{"formula": "quartz (SiO2)", "sg": "P3_221", "case": "pair made of phosphorus substituting for silicon and interstitial fluorine, defect charge +1, C1 point symmetry", "xc": "DFT-r2SCAN", "interatomic distance d_P–O from the defect P, averaged over 4 adjacent O atoms [Å]": 1.527, "F-Si bond distance at the defect site [Å]": 1.661, "net spin magnetic moment [μB]": 1}